DFT results

r2SCAN+D3(BJ) gives Si substituting for Ti in 1T-TiSe2 (space group P-3m1) (1 in 9) an average DOS within approximately ±0.4 eV of the Fermi level of 0.265 states/eV per atom.
BEEF-vdW gives Nb substituting for Mo in α-MoB2 (space group P6/mmm) (5.56% Nb) an average DOS within approximately ±0.4 eV of the Fermi level of 0.493 states/eV per atom.
DFT (PBEsol) predicts that a Rh dopant on a Ti site (Rh_Ti) in C15 Co₂Ti (space group Fd-3m) (1 out of 8) (remark: doubtful: the average over energy may be far from the value at the Fermi level itself, and can even change the other way) has an average DOS within approximately ±0.4 eV of the Fermi level of 1.411 states/eV per atom.
HSE12 gives HfN₂W₃ (space group P4mm) an average DOS within approximately ±0.4 eV of the Fermi level of 0.217 states/eV per atom, a Voigt–Reuss–Hill shear modulus of 181.7 GPa, a Hill Young's modulus E_H of 461.2 GPa, an elastic modulus C11 of 585.2 GPa, an elastic modulus C12 of 239.9 GPa and an elastic modulus C13 of 197.3 GPa.
DFT (r2SCAN) gives AlHf₄P (space group P4/mcc) an average DOS within approximately ±0.4 eV of the Fermi level of 0.543 states/eV per atom.
DFT-LDA gives SnGe (space group R3m) an average DOS within approximately ±0.4 eV of the Fermi level of 0.081 states/eV per atom.
DFT-LDA gives an Ag dopant on an In site (Ag_In) in CaIn₂ (space group P6₃/mmc) (4.17% Ag-doped) an average DOS within approximately ±0.4 eV of the Fermi level of 0.237 states/eV per atom.
DFT (PBEsol) gives a Ge dopant on an Al site (Ge_Al) (site 3 of 5) in Al₁₂Ga₃Zn (space group P4/mmm) (1 out of 24) an average DOS within approximately ±0.4 eV of the Fermi level of 0.365 states/eV per atom.
hybrid DFT (HSE06) gives a neutral Ru-site vacancy (V_Ru) (next to 2 Al and 6 Ti) in Al₂RhRu₃Ti₂ (space group Pmm2) (32-atom supercell) an average DOS within approximately ±0.4 eV of the Fermi level of 0.284 states/eV per atom.
DFT (PBEsol) gives TaW2Mo (space group Imm2) an average DOS within approximately ±0.4 eV of the Fermi level of 0.424 states/eV per atom.
optB88-vdW gives As substituting for Sb (site 2 of 3) in Y6Sb5Se (space group C2/m) (1 in 15) an average DOS within approximately ±0.4 eV of the Fermi level of 0.239 states/eV per atom.
DFT (PBEsol) predicts that neutral interstitial Pt (Ptᵢ) in Ba₂GaGePt₆ (space group R-3m) (30-atom supercell) has an average DOS within approximately ±0.4 eV of the Fermi level of 0.408 states/eV per atom.